{"compound": "Ga2AsCl", "space_group": "Pmn21", "system": "(100) surface, 4.0 Å film", "method": "r²SCAN", "remark": "doubtful: it includes the strain energy of another functional's geometry", "surface energy [J/m²]": 0.19}
{"compound": "zinc-blende GaP", "space_group": "F-43m", "system": "(110) slab, slab thickness = 3.8 Å", "method": "PBE+D3(BJ)", "surface energy [J/m²]": 0.82, "measured": "surface energy = 0.94 J/m² ((110) face, fracture energy, fracture experiments)"}
{"compound": "Al2Cu", "space_group": "C2/m", "system": "(100) surface, 6.7 Å film", "method": "r²SCAN", "remark": "doubtful: it includes the strain energy of another functional's geometry", "surface energy [J/m²]": 0.97}
{"compound": "ZnSnCTe", "space_group": "R3m", "system": "(11-20) surface, 5.7 Å film", "method": "GGA-PBEsol", "surface energy [J/m²]": 0.40}